r2SCAN+rVV10 predicts that the etch step (*Si)SiHF2 + HF(g) → *SiH + SiHF3(g) (HF breaking the last Si-Si back bond) on Si(111), with one H on each top Si atom (1.15 nm² cell) (remark: this method missed its lab check on barriers) has a forward activation barrier starting from the adsorbed reactant of 1.33 eV, a transition state energy with respect to the separated reactants of 1.05 eV and a backward barrier from the adsorbed product state of 2.65 eV.